{"formula": "Cu", "sg": "Fm-3m, No. 225", "case": "step-edge kink (close-packed B step with triangular microfacets) on the (111) facet, modeled as a stepped and kinked (17 19 9) surface, not reconstructed, inter-kink distance = 11.4 Å, terrace width = 7.3 Å", "xc": "DFT (PBEsol)", "E_kink(unrelaxed) − E_kink(relaxed) [meV]": 33, "excess broken bonds per kink over a straight step (bond length ≤ 3.03 Å)": 1}